crystal & space group & system & functional & result & measured \\
\hline
CoAgF$_3$ & Imma & - & r2SCAN+U & D$_{calc}$ 5.92 g/cm3; energy relative to competing phases -4 meV/atom & - \\
MnBr$_2$ & Pbcn & - & r2SCAN+U+rVV10 & D$_{calc}$ 4.58 g/cm3; energy relative to competing phases 42 meV/atom & MnBr2 (P-3m1): density = 4.4 g/cm³ \\
BiCdK & P4/nmm & - & r2SCAN+rVV10 & D$_{calc}$ 6.04 g/cm3; energy relative to competing phases 6 meV/atom; crystal binding energy relative to isolated atoms 2.02 eV per atom; total DOS at the Fermi energy 0.07 per eV per atom & - \\
RbSbAsF$_7$ & P2$_1$ & - & r2SCAN+D3 & D$_{calc}$ 3.86 g/cm3; energy relative to competing phases 32 meV/atom & - \\
Nb4Ir4Ga4Al & P-43m & - & r2SCAN meta-GGA & D$_{calc}$ 10.80 g/cm3; crystal binding energy relative to isolated atoms 5.91 eV per atom; total DOS at the Fermi energy 0.49 per eV per atom & - \\
Tl2CrO4 & Fddd & - & DFT (PBE) & D$_{calc}$ 6.18 g/cm3; energy relative to competing phases -110 meV/atom; crystal binding energy relative to isolated atoms 4.43 eV per atom & Tl2CrO4 (Pnma): density = 6.91 g/cm³ \\
Sn5Sb2Te8 & R-3m & - & r2SCAN+rVV10 & D$_{calc}$ 6.36 g/cm3; energy relative to competing phases 5 meV/atom; crystal binding energy relative to isolated atoms 3.09 eV per atom & - \\
NaAsSeS & Cc & - & r2SCAN meta-GGA & D$_{calc}$ 3.53 g/cm3; energy relative to competing phases 27 meV/atom; crystal binding energy relative to isolated atoms 3.03 eV per atom & - \\
Be$_4$Ir$_4$Ce & P4$_2$/nmc & - & r2SCAN meta-GGA & D$_{calc}$ 13.20 g/cm3; energy relative to competing phases 34 meV/atom; crystal binding energy relative to isolated atoms 5.95 eV per atom; total DOS at the Fermi energy 0.07 per eV per atom & - \\
Al$_3$ZnNi$_2$Sc$_3$ & P-6 & - & r2SCAN meta-GGA & D$_{calc}$ 4.52 g/cm3; energy relative to competing phases -18 meV/atom; crystal binding energy relative to isolated atoms 4.36 eV per atom; total DOS at the Fermi energy 0.48 per eV per atom & - \\
AlCr$_3$B$_4$ & Pmmm & - & r2SCAN meta-GGA & D$_{calc}$ 5.38 g/cm3; energy relative to competing phases -5 meV/atom; crystal binding energy relative to isolated atoms 5.23 eV per atom; total DOS at the Fermi energy 0.20 per eV per atom & - \\
Ca$_2$NaSbH$_2$ & Cmcm & - & r2SCAN meta-GGA & D$_{calc}$ 2.93 g/cm3; crystal binding energy relative to isolated atoms 2.84 eV per atom & - \\
Ta$_2$UB$_6$ & P6/mmm & - & r2SCAN meta-GGA & D$_{calc}$ 12.53 g/cm3; energy relative to competing phases -49 meV/atom; crystal binding energy relative to isolated atoms 7.26 eV per atom; total DOS at the Fermi energy 0.37 per eV per atom & - \\
CoNiF$_6$ & R-3 & - & r2SCAN meta-GGA & D$_{calc}$ 4.45 g/cm3; crystal binding energy relative to isolated atoms 3.88 eV per atom & - \\
RhLiGe & Pnma & - & r2SCAN meta-GGA & D$_{calc}$ 6.47 g/cm3; crystal binding energy relative to isolated atoms 4.21 eV per atom; total DOS at the Fermi energy 0.271 per eV per atom & - \\
LiAu4 & I4/m & - & DFT (PBE) & D$_{calc}$ 15.35 g/cm3; energy relative to competing phases 15 meV/atom; crystal binding energy relative to isolated atoms 3.04 eV per atom; total DOS at the Fermi energy 0.26 per eV per atom & - \\
AgRb$_3$Te$_2$ & Ibam & - & DFT (PBE) & D$_{calc}$ 3.46 g/cm3; crystal binding energy relative to isolated atoms 2.39 eV per atom & - \\
MgNaF$_3$ & P4/mbm & - & r2SCAN meta-GGA & D$_{calc}$ 3.06 g/cm3; energy relative to competing phases 20 meV/atom; crystal binding energy relative to isolated atoms 4.58 eV per atom & MgNaF3 (orthorhombic perovskite, Pnma): density = 3.058 g/cm³ (298 K) \\
Mg$_2$Sr$_2$LiN$_3$ & P3m1 & - & r2SCAN+rVV10 & D$_{calc}$ 3.98 g/cm3; energy relative to competing phases 52 meV/atom; crystal binding energy relative to isolated atoms 3.71 eV per atom & - \\
half-Heusler TaFeSb & F-43m & - & DFT (PBE) & D$_{calc}$ 11.28 g/cm3; energy relative to competing phases -105 meV/atom; crystal binding energy relative to isolated atoms 5.53 eV per atom & - \\
Ta$_2$SrO$_6$ & P-31m & - & r2SCAN meta-GGA & D$_{calc}$ 6.98 g/cm3; energy relative to competing phases 36 meV/atom; crystal binding energy relative to isolated atoms 7.12 eV per atom & - \\
NbRhO$_4$ & C2/m & spin-paired calculation & r2SCAN meta-GGA & D$_{calc}$ 6.48 g/cm3; crystal binding energy relative to isolated atoms 5.91 eV per atom & - \\
Sc$_2$Hg$_2$Tl$_3$F$_{11}$ & Cmmm & spin-paired calculation & r2SCAN+rVV10 & D$_{calc}$ 6.56 g/cm3; crystal binding energy relative to isolated atoms 4.30 eV per atom & - \\
K$_2$SiB$_6$P & R-3m & - & r2SCAN+rVV10 & D$_{calc}$ 2.36 g/cm3; energy relative to competing phases 78 meV/atom; crystal binding energy relative to isolated atoms 4.98 eV per atom & - \\
FeMgNa$_2$O$_4$ & P2/c & - & r2SCAN+U & D$_{calc}$ 3.79 g/cm3; energy relative to competing phases -2 meV/atom & - \\
ReCrK$_2$O$_6$ & Fm-3m & - & r2SCAN+U & D$_{calc}$ 5.90 g/cm3; energy relative to competing phases 62 meV/atom & - \\
LiMnF3 & R3c & - & DFT (PBE) & D$_{calc}$ 3.42 g/cm3; energy relative to competing phases 14 meV/atom; crystal binding energy relative to isolated atoms 4.36 eV per atom & - \\
Zn$_4$AgCa$_4$ & I4/mmm & - & r2SCAN meta-GGA & D$_{calc}$ 3.93 g/cm3; crystal binding energy relative to isolated atoms 2.14 eV per atom; total DOS at the Fermi energy 0.511 per eV per atom & - \\
MnBeSiO$_4$ & Pc & - & r2SCAN+U & D$_{calc}$ 3.35 g/cm3; energy relative to competing phases 42 meV/atom & - \\
ZnBeB$_6$ & R-3m & - & DFT (PBE) & D$_{calc}$ 3.19 g/cm3; energy relative to competing phases 321 meV/atom; crystal binding energy relative to isolated atoms 4.97 eV per atom; total DOS at the Fermi energy 0.27 per eV per atom & - \\
TeO$_2$ & P4$_1$2$_1$2 & - & r2SCAN meta-GGA & D$_{calc}$ 5.05 g/cm3; energy relative to competing phases -64 meV/atom; crystal binding energy relative to isolated atoms 3.71 eV per atom & density = 6 g/cm³ (α (paratellurite), single crystal), cohesive energy = 3.57 eV per atom (heats of formation) \\
K2AgPtO4 & Cmmm & - & r2SCAN meta-GGA & D$_{calc}$ 6.32 g/cm3; energy relative to competing phases 17 meV/atom; crystal binding energy relative to isolated atoms 3.67 eV per atom; total DOS at the Fermi energy 0.10 per eV per atom & - \\